| crystal | symmetry | case | method | remark | result |
|---|---|---|---|---|---|
| gray As | R-3m | +1.2% biaxial strain in the (0001) plane | DFT (LDA) | - | elastic strain energy 3.071 meV atom⁻¹; direction-averaged in-plane stress σ$_{ip}$ (positive for tension) 2.037 GPa |
| Mg$_3$NbAu$_4$ | P4/mmm | (001) in-plane biaxial strain of +1% | DFT (PBEsol) | - | elastic strain energy 1.112 meV atom⁻¹; direction-averaged in-plane stress σ$_{ip}$ (positive for tension) 0.931 GPa |
| W$_6$Mo$_3$Cr$_3$C$_7$N$_5$ | P1 | (001) in-plane biaxial strain of -0.5% | MACE-MPA-0 (machine-learned potential) | - | elastic strain energy 1.003 meV atom⁻¹; direction-averaged in-plane stress σ$_{ip}$ (positive for tension) -3.287 GPa |
| TiSn$_2$Pt$_2$Se$_{10}$ | P3m1 | [1-100] axis strained by +2.4%, remaining dimensions unchanged | r2SCAN+rVV10 | - | elastic strain energy 5.238 meV atom⁻¹; axial stress under uniaxial loading (tensile positive) 3.029 GPa |
| Al4Zr2C5 | R-3m | +1% uniaxial strain along [1-100] | SevenNet-0 (machine-learned potential) | - | elastic strain energy 1.013 meV atom⁻¹; axial stress under uniaxial loading (tensile positive) 2.671 GPa |
| L12 TiPt3 | Pm-3m | -3% uniaxial strain along [110], other dimensions held | DFT (PBEsol) | - | elastic strain energy 21.50 meV atom⁻¹; axial stress under uniaxial loading (tensile positive) -15.92 GPa |
| ZrP2O6H2 | P-3m1 | -0.8% biaxial strain in the (0001) plane | rev-vdW-DF2 | - | elastic strain energy 0.994 meV atom⁻¹; direction-averaged in-plane stress σ$_{ip}$ (positive for tension) -1.595 GPa |
| SnO$_2$ | Fd-3m | strained +4.5% in shear between [110] and [001] | DFT (PBEsol) | - | elastic strain energy 6.713 meV atom⁻¹; τ 3.195 GPa |
| NpSO$_5$ | - | isolated sheet, +1.2% equibiaxial in-plane strain | SevenNet-0+D3(BJ) (machine-learned potential) | - | elastic strain energy 0.744 meV atom⁻¹; avg. in-plane σ$_{2D}$ (tension > 0) 0.306 N/m |
| orthorhombic Cd4SeTeS2 | Amm2, no. 38 | ε_biax = -0.8% in the (100) plane | PET-OMat-S+D3(BJ) (machine-learned potential) | - | elastic strain energy 0.847 meV atom⁻¹; direction-averaged in-plane stress σ$_{ip}$ (positive for tension) -0.591 GPa |
| In$_3$GaAs$_2$Sb$_2$ | Amm2 | (010) in-plane biaxial strain of -2% | DFT (PBEsol) | - | elastic strain energy 7.463 meV atom⁻¹; direction-averaged in-plane stress σ$_{ip}$ (positive for tension) -1.992 GPa |
| Mg$_3$TiRh$_4$ | P4/mmm | uniaxial strain ∥ [001]: +2.4% | DFT (r2SCAN) | doubtful | elastic strain energy 3.187 meV atom⁻¹ |
| HfTi$_3$C$_2$N$_2$ | Pmmm | under biaxial strain of +1% in the (001) plane, other dimensions fixed | MACE-MPA-0 (machine-learned potential) | - | elastic strain energy 4.374 meV atom⁻¹; direction-averaged in-plane stress σ$_{ip}$ (positive for tension) 6.500 GPa |
| Ga$_5$AlAs$_4$Sb$_2$ | P3m1 | (0001) in-plane biaxial strain of -2.4% | PET-OMat-S (machine-learned potential) | - | elastic strain energy 12.16 meV atom⁻¹; direction-averaged in-plane stress σ$_{ip}$ (positive for tension) -3.231 GPa |
| HfVO$_4$ | I4$_1$md | uniaxial strain ∥ [100]: +1% | MACE-MPA-0 (machine-learned potential) | doubtful: the cells may differ in a second way, such as a distortion that only some of them made, so their differences needn't come from the stated change | elastic strain energy 2.227 meV atom⁻¹; axial stress under uniaxial loading (tensile positive) 1.381 GPa |
| pyrite-type PbO$_2$ | Pa-3 | [001] axis strained by +4.5%, remaining dimensions unchanged | MACE-MPA-0 (machine-learned potential) | - | elastic strain energy 17.21 meV atom⁻¹; axial stress under uniaxial loading (tensile positive) 8.692 GPa |
| In5PAs4 | Imm2 | +2.25% biaxial strain in the (100) plane, other dimensions held | GFN1-xTB (tight binding) | - | elastic strain energy 10.30 meV atom⁻¹; direction-averaged in-plane stress σ$_{ip}$ (positive for tension) 2.513 GPa |
| Ga$_6$N$_2$P$_3$As | P3m1 | strained +4.5% in shear between [1-100] and [0001] | DFT (r2SCAN) | - | elastic strain energy 5.588 meV atom⁻¹; τ 2.220 GPa |
| ordered Cd$_{0.25}$Hg$_{0.75}$S | P-43m | (110) in-plane biaxial strain of +1.5% | MACE-MPA-0+D3(BJ) (machine-learned potential) | - | elastic strain energy 2.807 meV atom⁻¹; direction-averaged in-plane stress σ$_{ip}$ (positive for tension) 1.163 GPa |
| Al$_8$N$_4$AsP$_3$ | Cm | uniaxial strain ∥ [010]: +1.5% | OFR2 | - | elastic strain energy 2.156 meV atom⁻¹; axial stress under uniaxial loading (tensile positive) 2.833 GPa |
| Pb$_2$SnNb$_3$O$_9$ | Cmmm | strained +3.38% in shear between [100] and [001] | PET-OMAD-S (machine-learned potential) | - | elastic strain energy 1.374 meV atom⁻¹; τ 1.012 GPa |
| Ni$_4$Cu$_3$ | I4/mmm | (001) in-plane biaxial strain of -0.75% | EAM (force field) | - | elastic strain energy 0.673 meV atom⁻¹; direction-averaged in-plane stress σ$_{ip}$ (positive for tension) -1.301 GPa |
| ordered Mg$_{0.5}$Zn$_{0.5}$O | P3m1 | uniaxial strain ∥ [11-20]: -1.5% | LDA+U | - | elastic strain energy 1.154 meV atom⁻¹; axial stress under uniaxial loading (tensile positive) -2.052 GPa |
| Mg$_3$SnSi$_2$O$_8$ | C2/m | (100) in-plane biaxial strain of -2% | SevenNet-0 (machine-learned potential) | - | elastic strain energy 5.030 meV atom⁻¹; direction-averaged in-plane stress σ$_{ip}$ (positive for tension) -3.173 GPa |